amorphous In-Ga-O with In:Ga = 1:2, Ga atom (bonded to 4 O; 3.23 Å from the defect) at interstitial H (charge +1; as a hydroxyl; nearest metals Ga at 2.4 Å, Ga at 2.5 Å, In at 3.0 Å, Ga at 3.2 Å and Ga at 3.3 Å) / r2SCAN meta-GGA (remark: not checked against measurements; a learned potential made the glass; includes a lasting rearrangement of the glass; without the cell's charged background, about 0.2 eV higher per unit of positive charge; with the core hole its sign may differ) / initial-state contribution to the Ga 1s binding energy shift from the average over Ga atoms in the defect-free film: 0.02 eV / initial-state ΔBE(Ga 1s) vs. the same atom without the defect: 0.03 eV
amorphous Ga-Zn-O with Ga:Zn = 5:1, Ga atom (bonded to 5 O; 3.70 Å from the defect) at interstitial H (charge -1; as H on metal; nearest metals Ga at 1.5 Å, Zn at 2.0 Å, Ga at 3.0 Å, Ga at 3.3 Å and Ga at 3.3 Å) / r2SCAN meta-GGA (remark: not checked against measurements; a learned potential made the glass; usually not the lowest form at this charge; includes a lasting rearrangement of the glass; without the cell's charged background, about 0.2 eV higher per unit of positive charge; with the core hole its sign may differ) / initial-state contribution to the Ga 1s binding energy shift from the average over Ga atoms in the defect-free film: 0.07 eV / initial-state ΔBE(Ga 1s) vs. the same atom without the defect: 0.12 eV
amorphous 2:1:2 indium-gallium-zinc oxide, Ga atom (bonded to 5 O; 3.15 Å from the defect) at interstitial H (charge -1; as a hydroxyl; nearest metals Zn at 2.4 Å, In at 2.5 Å, Zn at 2.6 Å, Zn at 3.0 Å and In at 3.0 Å) / r2SCAN meta-GGA (remark: not checked against measurements; a learned potential made the glass; it may ionize in a larger cell; metals trap two of the electrons, and in HSE06 such forms are almost never as stable as charge +1; includes a lasting rearrangement of the glass; without the cell's charged background, about 0.2 eV higher per unit of positive charge; with the core hole its sign may differ) / initial-state contribution to the Ga 1s binding energy shift from the average over Ga atoms in the defect-free film: -0.09 eV / initial-state ΔBE(Ga 1s) vs. the same atom without the defect: 0.10 eV
amorphous Ga-Zn-O with Ga:Zn = 1:1, Ga atom (bonded to 5 O; to 4 O without the defect; 3.74 Å from the defect) at an O vacancy (charge +2; the missing O was bonded to 2 Ga and 1 Zn; nearest metals Zn at 2.0 Å, Ga at 2.2 Å, Ga at 2.9 Å, Zn at 3.3 Å and Ga at 3.5 Å) / r2SCAN meta-GGA (remark: not checked against measurements; a learned potential made the glass; without the cell's charged background, about 0.2 eV higher per unit of positive charge; with the core hole its sign may differ) / initial-state contribution to the Ga 1s binding energy shift from the average over Ga atoms in the defect-free film: -0.21 eV / initial-state ΔBE(Ga 1s) vs. the same atom without the defect: -0.13 eV
amorphous In-Ga-Zn oxide (In:Ga:Zn = 5:1:3), Ga atom (bonded to 5 O; 3.51 Å from the defect) at an O vacancy with one H 3.8 Å away (charge -1; as H on metal; the missing O was bonded to 1 Ga and 2 Zn; the metals nearest to the vacant site are In at 1.6 Å, In at 1.8 Å, Zn at 1.9 Å, Zn at 3.5 Å and In at 3.6 Å) / r2SCAN meta-GGA (remark: not checked against measurements; a learned potential made the glass; it may ionize in a larger cell; metals trap two of the electrons, and in HSE06 such forms are almost never as stable as charge +1; without the cell's charged background, about 0.2 eV higher per unit of positive charge; with the core hole its sign may differ) / initial-state contribution to the Ga 1s binding energy shift from the average over Ga atoms in the defect-free film: 0.11 eV / initial-state ΔBE(Ga 1s) vs. the same atom without the defect: -0.10 eV
a-InGaZnO4 obtained at a quenching rate of 3 K ps⁻¹, Ga atom (neighbours O at 1.84, 1.87 and 1.89 Å; H at 1.52 Å; nearest metal Zn at 2.97 Å; 1.52 Å from the defect) at an O vacancy with one H 3.7 Å away (charge -1; as H on metal; the missing O was bonded to 1 In, 1 Ga and 2 Zn; the metals nearest to the vacant site are Ga at 1.2 Å, Ga at 1.7 Å, Ga at 2.8 Å, Zn at 3.0 Å and In at 3.3 Å) / r2SCAN meta-GGA (remark: not checked against measurements; a learned potential made the glass; it may ionize in a larger cell; metals trap two of the electrons, and in HSE06 such forms are almost never as stable as charge +1; without the cell's charged background, about 0.2 eV higher per unit of positive charge; with the core hole its sign may differ) / initial-state contribution to the Ga 1s binding energy shift from the average over Ga atoms in the defect-free film: 0.22 eV / initial-state ΔBE(Ga 1s) vs. the same atom without the defect: 0.05 eV
amorphous In-Ga-Zn oxide (In:Ga:Zn = 2:3:1), Ga atom (neighbours O at 1.88, 1.91, 1.98 and 2.06 Å; H at 1.70 Å; nearest metal Ga at 3.25 Å; 1.7 Å from the defect) at interstitial H (charge -1; as H on metal; nearest metals Ga at 1.7 Å, In at 2.2 Å, Ga at 2.8 Å, Zn at 2.9 Å and In at 3.0 Å) / r2SCAN meta-GGA (remark: not checked against measurements; a learned potential made the glass; usually not the lowest form at this charge; includes a lasting rearrangement of the glass; without the cell's charged background, about 0.2 eV higher per unit of positive charge; with the core hole its sign may differ) / initial-state contribution to the Ga 1s binding energy shift from the average over Ga atoms in the defect-free film: 0.05 eV / initial-state ΔBE(Ga 1s) vs. the same atom without the defect: 0.15 eV
amorphous Ga-Zn oxide (Ga:Zn = 1:5), Ga atom (neighbours O at 1.82, 1.84 and 1.85 Å; H at 1.64 Å; nearest metal Zn at 2.89 Å; 1.64 Å from the defect) at an O vacancy holding one H (charge +1; as H on metal; the missing O was bonded to 1 Ga and 3 Zn; nearest metals Ga at 1.7 Å, Zn at 2.0 Å, Zn at 2.3 Å, Zn at 2.4 Å and Zn at 3.4 Å) / r2SCAN meta-GGA (remark: not checked against measurements; a learned potential made the glass; without the cell's charged background, about 0.2 eV higher per unit of positive charge; with the core hole its sign may differ) / initial-state contribution to the Ga 1s binding energy shift from the average over Ga atoms in the defect-free film: 0.35 eV / initial-state ΔBE(Ga 1s) vs. the same atom without the defect: 0.91 eV
amorphous Ga2O3, Ga atom (bonded to 4 O; to 5 O without the defect; 2.07 Å from the defect) at an O vacancy holding one H (charge +1; as H on metal; the missing O was bonded to 3 Ga; nearest metals Ga at 1.9 Å, Ga at 2.1 Å, Ga at 2.1 Å, Ga at 3.0 Å and Ga at 3.2 Å) / r2SCAN meta-GGA (remark: not checked against measurements; a learned potential made the glass; without the cell's charged background, about 0.2 eV higher per unit of positive charge; with the core hole its sign may differ) / initial-state contribution to the Ga 1s binding energy shift from the average over Ga atoms in the defect-free film: 0.04 eV / initial-state ΔBE(Ga 1s) vs. the same atom without the defect: 0.68 eV
amorphous In-Ga-O with In:Ga = 1:1, Ga atom (neighbours O at 1.85, 1.86, 2.04 and 2.12 Å; H at 1.67 Å; nearest metal Ga at 3.10 Å; 1.67 Å from the defect) at an O vacancy holding two H (charge +2; as one H on metal and a hydroxyl; the missing O was bonded to 2 In and 2 Ga; nearest metals Ga at 2.0 Å, In at 2.3 Å, Ga at 2.3 Å, In at 3.0 Å and In at 3.3 Å) / r2SCAN meta-GGA (remark: not checked against measurements; a learned potential made the glass; without the cell's charged background, about 0.2 eV higher per unit of positive charge; with the core hole its sign may differ) / initial-state contribution to the Ga 1s binding energy shift from the average over Ga atoms in the defect-free film: 0.36 eV / initial-state ΔBE(Ga 1s) vs. the same atom without the defect: 0.49 eV
amorphous 1:4:1 indium-gallium-zinc oxide, Ga atom (bonded to 4 O; 2.92 Å from the defect) at an O vacancy holding two H (charge 0; as two H on metals; the missing O was bonded to 3 Ga; nearest metals Ga at 2.1 Å, Ga at 2.3 Å, Ga at 2.9 Å, Zn at 3.0 Å and Ga at 3.2 Å) / r2SCAN meta-GGA (remark: not checked against measurements; a learned potential made the glass; includes a lasting rearrangement of the glass; with the core hole its sign may differ) / initial-state contribution to the Ga 1s binding energy shift from the average over Ga atoms in the defect-free film: 0.20 eV / initial-state ΔBE(Ga 1s) vs. the same atom without the defect: 0.08 eV
amorphous 4:1:1 indium-gallium-zinc oxide, Ga atom (bonded to 5 O; 2.38 Å from the defect) at an O vacancy holding two H (charge +2; as one H on metal and a hydroxyl; the missing O was bonded to 3 In; nearest metals In at 2.1 Å, In at 2.1 Å, In at 2.2 Å, In at 3.0 Å and In at 3.5 Å) / r2SCAN meta-GGA (remark: not checked against measurements; a learned potential made the glass; the structure isn't a minimum in HSE06; without the cell's charged background, about 0.2 eV higher per unit of positive charge; with the core hole its sign may differ) / initial-state contribution to the Ga 1s binding energy shift from the average over Ga atoms in the defect-free film: 0.60 eV / initial-state ΔBE(Ga 1s) vs. the same atom without the defect: 0.38 eV